{"compound": "KMgSb", "space_group": "P4/nmm", "system": "gap: G0W0, wavelength: 532, height: 106", "method": "r2SCAN with the gap of G0W0 from r2SCAN, with independent particles", "largest principal refractive index at 532 nm": 2.99}
{"compound": "Tm2Ni2Sn", "space_group": "P4/mbm", "method": "r2SCAN with the coupling to phonons", "r2SCAN Sommerfeld coefficient [mJ/(mol K²)]": 9.00}
{"compound": "monoclinic Cu2HgSnSeS3(100) surface", "space_group": "Cm", "method": "r2SCAN", "specific surface energy [J m-2]": 0.42}
{"compound": "orthorhombic Sc2CdN", "space_group": "Cmcm", "method": "r2SCAN", "D_calc [g/cm3]": 5.44, "E_hull (compound itself excluded from the hull) [meV per atom]": 50, "atomisation energy per atom [eV/atom]": 4.69, "N(E_F) [per eV per atom]": 0.49}
{"compound": "rhombohedral KTi4Se8", "space_group": "R-3m", "method": "r2SCAN+rVV10", "D_calc [g/cm3]": 4.04, "E_hull (compound itself excluded from the hull) [meV per atom]": 8, "atomisation energy per atom [eV/atom]": 4.61, "N(E_F) [per eV per atom]": 0.42}
{"compound": "orthorhombic K2ZnGe2O6", "space_group": "C2221", "method": "r2SCAN", "shear modulus of elasticity [GPa]": 23, "Young's modulus (Y) [GPa]": 60}
{"compound": "rhombohedral CdAlSbS", "space_group": "R3m", "method": "r2SCAN with independent particles and G0W0's gap", "polarization-dependent absorption edge shift [eV]": 0.46, "ε_∞ (IPA)": 7.04, "theoretical maximum solar cell efficiency for a film 30 nm thick [%]": 2.23, "optical absorption coefficient α at 589 nm [per μm]": 0.60}
{"compound": "Rh7B3", "space_group": "P63mc", "method": "phonons alone in r2SCAN, at 300 K", "electronic mean free path ℓ at T = 300 K from r²SCAN, with any spin–orbit coupling correction included [nm]": 1.4, "ρ_ph(300 K) from r2SCAN with any SOC correction [μΩ·cm]": 109.49}
{"compound": "Sc10As3Te3", "space_group": "P-62m", "method": "PBEsol", "shear modulus of elasticity [GPa]": 48, "Young's modulus (Y) [GPa]": 122}
{"compound": "Rb4V2O7", "space_group": "C2/m", "method": "r2SCAN+U", "average volume per atom [Å³/atom]": 19.2}
{"compound": "YMoN3", "space_group": "C2/c", "method": "r2SCAN+rVV10", "incompressibility [GPa]": 73}
{"compound": "Li4MgPd6Ag4Si16", "space_group": "F-43m", "method": "r2SCAN", "D_calc [g/cm3]": 5.38, "E_hull (compound itself excluded from the hull) [meV per atom]": 82, "atomisation energy per atom [eV/atom]": 4.06, "N(E_F) [per eV per atom]": 0.27}
{"compound": "monoclinic Sr5CaO6(131) surface", "space_group": "C2/m", "method": "G0W0 from r2SCAN, with the vacuum from r2SCAN", "G0W0 ionization potential [eV]": 5.34, "G0W0 electron affinity [eV]": -0.36}
{"compound": "Ag2S", "space_group": "Cmcm", "method": "r2SCAN+rVV10, harmonic", "r2SCAN+vdW rms vibrational amplitude of Ag per Cartesian direction at 298 K [angstrom]": 0.2026}
{"compound": "hexagonal Laves phase TaCr2(10-12) surface", "system": "ISPIN = 1", "method": "r2SCAN", "specific surface energy [J m-2]": 3.52}
{"compound": "MgCd2Se3", "space_group": "Imm2", "method": "r2SCAN+rVV10", "shear modulus of elasticity [GPa]": 15, "Young's modulus (Y) [GPa]": 42}